Calculated properties

| Formula | Symmetry | Case | Functional | Result |
|---|---|---|---|---|
| MgMnPt2 | Pmmm, No. 47 | at 4.5 GPa | rSCAN | N(E) within ~0.4 eV of EF 0.288 states/eV per atom; largest single-site spin moment (m_max) 4.071 Bohr magnetons |
| Ba4PSi | P4/mmm, No. 123 | - | DFT (PBEsol) | bulk modulus 28 GPa |
| InLuS2 | P6_3/mmc, No. 194 | - | DFT (PBEsol) | c13 29.42 GPa; c33 107.2 GPa; c44 26.58 GPa; ν_VRH 0.253; longitudinal wave speed cL in a polycrystal 3.763 km s⁻¹; transverse acoustic velocity vT in polycrystalline form 2.164 km s⁻¹ |
| epsilon-Ag3Sn | - | -2% biaxial strain in the (001) plane | DFT (PBEsol) | lowest q = 0 optical phonon frequency ν_opt (minus sign if imaginary) 55.70 1/cm |